DFT results

At the DFT-LDA level, CuGaSiSe4 (space group I-4) (remark: doubtful) shows a hole conductivity effective mass (directional harmonic mean) of 0.353 m₀. At the AK13 level, Ag2SiS3 (space group C2/c) shows a hole conductivity effective mass (directional harmonic mean) of 1.543 m₀. At the r²SCAN level, Li6PO5I (space group F-43m) (remark: doubtful) shows a hole conductivity effective mass (directional harmonic mean) of 3.498 m₀. At the GGA-PBEsol level, Ag2PbBr4 (space group C2/m) shows a hole conductivity effective mass (directional harmonic mean) of 1.637 m₀. At the r²SCAN level, CsBrF2 (space group P6_3/mmc) (remark: doubtful) shows a hole conductivity effective mass (directional harmonic mean) of 3.584 m₀. According to mBEEF, LaLuCN2O2 (space group P3m1) (remark: doubtful) has a hole conductivity effective mass (directional harmonic mean) of 1.587 m₀. At the r²SCAN level, MgCd2ZnTe4 (space group Pmm2) shows a hole conductivity effective mass (directional harmonic mean) of 0.287 m₀. According to DFT-LDA, MgPb3S4 (space group P3m1) has a hole conductivity effective mass (directional harmonic mean) of 0.711 m₀. According to r²SCAN, Al3N2P (space group P31m) has a hole conductivity effective mass (directional harmonic mean) of 0.615 m₀. According to GGA-PBEsol, KLiCdO2 (space group P3m1) has a hole conductivity effective mass (directional harmonic mean) of 0.928 m₀, a Voigt–Reuss–Hill shear modulus of 32.91 GPa, a polycrystalline Young's modulus (Hill) of 84.23 GPa, a single-crystal elastic constant C11 of 100.6 GPa and a single-crystal elastic constant C12 of 39.38 GPa. According to GGA-PBEsol, CdTl2SiSe4 (space group I-42m) has a hole conductivity effective mass (directional harmonic mean) of 0.572 m₀, a Voigt–Reuss–Hill shear modulus of 12.07 GPa, a polycrystalline Young's modulus (Hill) of 32.04 GPa, a single-crystal elastic constant C11 of 45.50 GPa and a single-crystal elastic constant C12 of 20.93 GPa. At the GGA-PBEsol level, Al4GeO8 (space group C2/m) shows a hole conductivity effective mass (directional harmonic mean) of 4.160 m₀, a Voigt–Reuss–Hill shear modulus of 99.27 GPa, a polycrystalline Young's modulus (Hill) of 251.6 GPa, a polycrystalline Poisson's ratio ν (Hill average) of 0.267 and a polycrystalline longitudinal sound velocity of 8.886 km s⁻¹. According to DFT-LDA, Sr3Y2Ag2O5Se2 (space group I4/mmm) has a hole conductivity effective mass (directional harmonic mean) of 0.681 m₀. According to r²SCAN, YAuSe2 (space group R-3m) has a hole conductivity effective mass (directional harmonic mean) of 0.428 m₀. At the DFT-LDA level, AlInS2Se (space group Cc) (remark: doubtful) shows a hole conductivity effective mass (directional harmonic mean) of 2.240 m₀. At the GGA-PBEsol level, SnHg2TeSSe (space group P2_1) shows a hole conductivity effective mass (directional harmonic mean) of 0.554 m₀. At the GGA-PBEsol level, ZnZrPbO5 (space group P-1) (remark: doubtful) shows a hole conductivity effective mass (directional harmonic mean) of 2.255 m₀. At the GGA-PBEsol level, Zn2Hf2SO5 (space group P1) (remark: doubtful) shows a hole conductivity effective mass (directional harmonic mean) of 1.327 m₀. According to HISS, Ag2In2SSe3 (space group C2) has a hole conductivity effective mass (directional harmonic mean) of 0.349 m₀, a Voigt–Reuss–Hill shear modulus of 16.63 GPa, a polycrystalline Young's modulus (Hill) of 45.17 GPa, a polycrystalline Poisson's ratio ν (Hill average) of 0.358, a polycrystalline longitudinal sound velocity of 3.700 km s⁻¹ and a vt (polycrystal) of 1.738 km s⁻¹. According to r²SCAN, MgMn3SeTe3 (space group C2) has a hole conductivity effective mass (directional harmonic mean) of 0.983 m₀, a Voigt–Reuss–Hill shear modulus of 13.62 GPa, a polycrystalline Young's modulus (Hill) of 36.84 GPa, an ω_max(Γ) of the simulation cell of 273.1 cm^-1, a maximum atom-resolved spin moment of 4.476 μB and a polycrystalline Poisson's ratio ν (Hill average) of 0.352. According to r2SCAN+D3(BJ), Ga2TaNbO8 (space group Cm) (remark: doubtful) has a hole conductivity effective mass (directional harmonic mean) of 2.560 m₀. According to r²SCAN, SnSc2Se4 (space group R-3m) has a hole conductivity effective mass (directional harmonic mean) of 0.662 m₀. At the GGA-PBEsol level, Li2YScSe4 (space group P2/m) shows a hole conductivity effective mass (directional harmonic mean) of 0.537 m₀, a Voigt–Reuss–Hill shear modulus of 30.48 GPa, a polycrystalline Young's modulus (Hill) of 75.40 GPa, a polycrystalline Poisson's ratio ν (Hill average) of 0.237, a polycrystalline longitudinal sound velocity of 4.398 km s⁻¹ and a vt (polycrystal) of 2.583 km s⁻¹. At the DFT-LDA level, K3F2Br (space group Immm) (remark: doubtful) shows a hole conductivity effective mass (directional harmonic mean) of 1.416 m₀. According to r²SCAN, Pb4CdS5 (space group I4) has a hole conductivity effective mass (directional harmonic mean) of 0.366 m₀. At the GGA-PBEsol level, BiInS2 (space group R3m) shows a hole conductivity effective mass (directional harmonic mean) of 0.224 m₀, a Voigt–Reuss–Hill shear modulus of 14.93 GPa, a polycrystalline Young's modulus (Hill) of 39.15 GPa, a single-crystal elastic constant C11 of 60.30 GPa and a single-crystal elastic constant C12 of 26.04 GPa. At the vdW-DF level, NaAuF2 (space group P6_3/mmc) (remark: doubtful) shows a hole conductivity effective mass (directional harmonic mean) of 2.580 m₀. At the optPBE-vdW level, BeSnPAs (space group I2_12_12_1) shows a hole conductivity effective mass (directional harmonic mean) of 0.177 m₀. At the GGA-PBEsol level, In3Al2P4N (space group Imm2) shows a hole conductivity effective mass (directional harmonic mean) of 0.219 m₀, a Voigt–Reuss–Hill shear modulus of 39.00 GPa, a polycrystalline Young's modulus (Hill) of 101.5 GPa, a polycrystalline Poisson's ratio ν (Hill average) of 0.301 and a Vickers hardness (empirical model) of 5.888 GPa. At the r²SCAN level, Pb7SnTe8 (space group P4/mmm) shows a hole conductivity effective mass (directional harmonic mean) of 0.086 m₀. According to PBEsol+D3(BJ), Mg3HgS3Te (space group Pmm2) has a hole conductivity effective mass (directional harmonic mean) of 0.484 m₀. At the DFT-LDA level, Ge2STeSe2 (space group Cm) (remark: doubtful) shows a hole conductivity effective mass (directional harmonic mean) of 1.673 m₀.